DFT results

WOF4 (P-1, No. 2) by PBEsol (remark: it relaxed far from the starting structure) => ΔE_f -2.6 eV atom⁻¹ [experiment: WOF4 (C2/m): formation enthalpy -1414.5 kJ/mol (298 K)]
LaRh (Cmcm) by PBE => ΔE_f -0.7 eV atom⁻¹ [experiment: formation enthalpy -113 kJ/mol, or -0.584 eV/atom (298 K, high temperature calorimetry)]